Simulation summary

compound & symmetry & method & average imaginary part of the interband relative permittivity (800–2500 nm) \\
\hline
PuTc2Ge2C & P4/mmm & r2SCAN & 34 \\
rhombohedral Sc-Mg-Ir-Ga compound Sc$_4$MgIr$_2$Ga & R$\bar{3}$m & r2SCAN & 32 \\
Nd2MgGe2 & P4/mbm & r2SCAN & 16 \\
tetragonal yttrium magnesium antimonide YMgSb & I4/mmm & r2SCAN+rVV10 & 17 \\
Sc5RuAg4 & P4/mmm & r2SCAN & 18 \\
tetragonal V-Cr-Mn compound V$_2$CrMn & P4/mmm & r2SCAN & 30 \\
ZrPdZn2 & F-43m & r2SCAN & 32 \\
Y3Zn2In4 & C2/m & r2SCAN & 24 \\
MgNiRh2B & P4/mmm & r2SCAN & 31 \\
antiperovskite Lu3InN & Pm-3m & r2SCAN & 2.1 \\
monoclinic Ti-Ga-Al compound Ti$_6$Ga$_5$Al & C2/m & r2SCAN & 21 \\
LaMg2GaSi & I4mm & r2SCAN & 30 \\
monoclinic Ag-Au-Al compound Ag$_2$Au$_5$Al$_2$ & C2/m & r2SCAN & 47 \\
Nb4InAlC2 & P-6m2 & r2SCAN & 25 \\
tetragonal palladium silver germanide Pd$_6$AgGe & P4/mmm & r2SCAN & 45 \\
ScZr2NiIr2Al3 & Amm2 & r2SCAN & 33 \\